Simulation summary

Compound	Case	Method	Remark	Initial-state Ga 1s binding-energy shift (relative to its element's mean in the defect-free film) [eV]	Initial-state Ga 1s binding-energy shift (relative to the same atom without the defect) [eV]
low-density a-InGaZnO4 model with ρ = 5.24 g·cm⁻³	Ga atom (bonded to 4 O; 3.54 Å from the defect) at interstitial H (charge -1; as a hydroxyl; nearest metals In at 2.6 Å, Zn at 2.6 Å, Ga at 3.0 Å, Ga at 3.0 Å and Ga at 3.1 Å)	DFT-r2SCAN	not checked against measurements; a learned potential made the glass; metals trap two of the electrons, and in HSE06 such forms are almost never as stable as charge +1; without the cell's charged background, about 0.2 eV higher per unit of positive charge; with the core hole its sign may differ	-0.23	0.01